Relaxed structures from a DFT study of the reaction SiH3N(CH3)2* → N(CH3)2* + SiH3* on Ru/Si-terminated CsCl-type RuSi(110) precovered with 12.3 F per nm²

They can include metastable forms and reference structures, such as a clean host or a free molecule. Learned potentials proposed many of the starting structures, and made any amorphous part.

A slab (F12Ru32Si32), relaxed in rev-vdW-DF2 with the first 32 atoms held:
76
Lattice="10.1525 0 0 -3.3842 9.5719 0 0 0 25" pbc="T T F"
Ru 0.846 1.196 6
Si 3.384 1.196 6
Ru 5.922 1.196 6
Si 8.46 1.196 6
Si 0 3.59 6
Ru 2.538 3.59 6
Si 5.076 3.59 6
Ru 7.614 3.59 6
Ru -0.846 5.982 6
Si 1.692 5.982 6
Ru 4.23 5.982 6
Si 6.768 5.982 6
Si -1.692 8.375 6
Ru 0.846 8.375 6
Si 3.384 8.375 6
Ru 5.922 8.375 6
Si 0 0 8.072
Ru 2.538 0 8.072
Si 5.076 0 8.072
Ru 7.614 0 8.072
Ru -0.846 2.393 8.072
Si 1.692 2.393 8.072
Ru 4.23 2.393 8.072
Si 6.768 2.393 8.072
Si -1.692 4.786 8.072
Ru 0.846 4.786 8.072
Si 3.384 4.786 8.072
Ru 5.922 4.786 8.072
Ru -2.538 7.179 8.072
Si 0 7.179 8.072
Ru 2.538 7.179 8.072
Si 5.076 7.179 8.072
Ru 0.812 1.226 10.032
Ru 5.917 1.191 10.034
Ru 2.549 3.575 10.037
Ru 7.615 3.57 9.978
Ru -0.841 5.993 9.998
Ru 4.278 5.981 10.041
Ru 5.918 8.349 10.04
Si 3.394 1.174 10.095
Si 6.822 5.934 10.13
Si 1.742 5.959 10.136
Ru 0.82 8.343 10.055
Si 8.476 1.188 10.169
Si -0.009 3.65 10.18
Si 5.061 3.586 10.27
Si -1.723 8.429 10.258
Si 3.308 8.43 10.281
Ru 0.812 4.925 12.042
Ru 2.515 0.142 12.113
Ru 7.624 0.065 12.122
Ru 4.138 2.384 12.129
Ru 9.189 2.501 12.075
Ru 6.123 4.703 12.096
Ru -2.48 7.121 12.121
Ru 2.527 7.108 12.119
Si 5.115 7.17 12.053
Si 1.558 2.489 12.491
Si 0.063 7.351 12.542
Si -1.588 4.819 12.636
Si 6.627 2.259 12.666
Si 2.438 9.039 13.533
F 4.418 0.421 13.649
Si -2.645 9.032 13.57
F 2.891 5.197 13.821
F 5.94 9.493 13.782
Si 4.048 4.007 13.902
F 9.122 2.442 14.027
F 1.571 2.68 14.12
F -1.714 5.115 14.231
F 0.063 7.38 14.187
F 6.452 2.313 14.294
F 5.351 4.982 14.256
F 2.708 8.813 15.086
F -2.194 8.947 15.094
F 3.836 3.33 15.321
